DFT results

Compound & Case & Theory & Remark & Result \\
\hline
gas-phase reaction BrF3 → BrF2 + F & - & a collision-limit estimate on r2SCAN-D4//PBE0-D3(BJ) & not checked against measurements & log10 of an upper bound on the high-pressure rate constant in s⁻¹ at 200 °C -8.5; log10 of an upper bound on the high-pressure rate constant in s⁻¹ at 300 °C -4.0; log10 of an upper bound on the high-pressure rate constant in s⁻¹ at 400 °C -0.9 \\
NF3 on the Si(100)-(2×1):Cl surface, one Cl on every dimer atom & associative (non-dissociative) adsorption at 0.85 nm⁻² & RPBE-D3//r2SCAN+rVV10 & not checked against measurements; at best metastable, as a reacted form is lower in r2SCAN+rVV10 & energy of adsorption, negative when adsorption is favorable -0.07 eV \\
gas-phase reaction BCl2(NMe2) → BCl2 + NMe2 & - & a collision-limit estimate on r2SCAN-D4//PBE0-D3(BJ) & not checked against measurements & log10 of an upper bound on the high-pressure rate constant in s⁻¹ at 200 °C -33.3; log10 of an upper bound on the high-pressure rate constant in s⁻¹ at 300 °C -24.0; log10 of an upper bound on the high-pressure rate constant in s⁻¹ at 400 °C -17.5 \\
perovskite SrTiO3 & (001) film clamped to the lattice of SrNbO3, space group Ima2 & r2SCAN+rVV10 & not checked against measurements & mean bond distance around Sr 2.752 Å; length of the shortest bond to any strontium atom 2.633 Å; effective coordination number of Sr 10.9; largest deviation of Sr from its ideal lattice site 0.17 Å; mean bond distance around Ti 1.930 Å; length of the shortest bond to any titanium atom 1.860 Å \\